{"compound": "Mg3Be3Se4Te2", "space_group": "P3m1, no. 156", "method": "WC", "remark": "doubtful: it includes the strain energy of another functional's geometry", "formation energy per atom [eV per atom]": -0.78}
{"compound": "Y3CuPbS7", "space_group": "P6_3, no. 173", "method": "r2SCAN", "remark": "without LO-TO splitting", "highest phonon wavenumber at q = 0 (without LO–TO splitting) [cm⁻¹]": 350}